crystal & space group & case & theory & remark & result & experiment \\
\hline
Cd$_2$SnSiO$_6$ & R3, No. 146 & - & hybrid DFT (HSE06) & - & calculated width of the largest electronic gap close to E$_F$ 3.347 eV; calculated HOMO-LUMO gap 3.347 eV & - \\
MgAg$_6$Al & P4/mmm, No. 123 & neutral Mg-on-Al antisite defect, 32-atom simulation cell & DFT (r2SCAN) & - & electronic density of states near the Fermi level (within about 0.4 eV) 0.273 states/eV per atom & - \\
Pt7Ag2 & P-31m & Pd substituting for Pt (next to 6 Ag and 6 Pt), 1 in 21 & DFT-PBEsol & - & lattice parameter a 4.784 Å; c 6.927 Å; average distance from the impurity site to the 12 nearest atoms 2.777 Å; change in average atomic volume -0.131 % & - \\
HfFe$_4$Pt & F$\bar{4}$3m, No. 216 & neutral Pt-on-Fe antisite defect, 24-atom simulation cell & DFT-PBEsol & - & electronic density of states near the Fermi level (within about 0.4 eV) 0.966 states/eV per atom; spin polarization ratio near the Fermi energy -21.37 %; total spin magnetic moment of the cell 28.82 Bohr magnetons; maximum local spin moment 1.963 Bohr magnetons & - \\
hafnium titanate & Pnc2, No. 30 & Sc incorporated on the Ti sublattice, sublattice concentration 1/4 & SCAN+rVV10 & - & total spin magnetic moment of the cell 1 Bohr magnetons; maximum local spin moment 0.168 Bohr magnetons & - \\
SrCa$_2$LaIr & P2/m, No. 10 & Pt incorporated on the Ir sublattice, sublattice concentration 1/6 & SevenNet-0 (machine-learned potential) & - & substitution energy -1.13 eV & - \\
SrTa2O6 & P-31m & (11-20) surface, 5.3 Å film & HISS & - & calculated band gap 6.71 eV & bulk SrTa2O6 (phase not stated): band gap = 4.4 eV (powder) \\
Pd$_3$CuGa$_2$(110) & P4/mmm, No. 123 & 6.6-Å-thick slab & DFT-PBEsol & doubtful & electronic density of states near the Fermi level (within about 0.2 eV) 0.262 states/eV per atom & - \\
fluorite calcium fluoride & - & K incorporated on the Ca sublattice, x_K = 12.5% & DFT (r2SCAN) & - & lattice parameter a 5.511 Å; average distance from the impurity site to the 8 nearest atoms 2.575 Å; change in average atomic volume 4.002 % & - \\
Li$_2$UN$_2$(11$\bar{2}$0) & P$\bar{3}$m1, No. 164 & 3.4-Å-thick slab & HSEsol & doubtful & electron affinity (EA) 2.18 eV & - \\
Cu$_5$SbAs$_2$Se$_8$ & P1, No. 1 & middle pair & DFT-PBEsol & - & electronic density of states near the Fermi level (within about 0.4 eV) 0.432 states/eV per atom & - \\
Ca$_8$Y & I4/mmm, No. 139 & neutral Y-on-Ca antisite defect (next to 10 Ca and 2 Y), 27-atom simulation cell & DFT (r2SCAN) & - & average displacement of first-nearest-neighbor atoms away from the defect site -0.041 Å; displacement d$_{max}$ of the most displaced host atom 0.081 Å & - \\